Task: estimate the r2SCAN meta-GGA result for a (102)-oriented surface of Al₄C₂SeS [I4̄, tetragonal].
Answer: surface energy γ 1.55 J/m2

Q: What does r2SCAN+rVV10 give for a (022̄1)-oriented surface of Rb₂BrCl₅ [R3̄m, rhombohedral]?
A: The surface energy γ is 0.27 J/m2.

Task: estimate the r2SCAN meta-GGA result for a (010)-oriented surface of HfTiO [Cmmm, orthorhombic].
Answer: surface energy γ 2.01 J/m2

Q: What does r2SCAN+rVV10 give for a (0001)-oriented surface of NaLa₂BiSeS [R3m, rhombohedral] (remark: may be polar)?
A: The surface energy γ is 0.56 J/m2.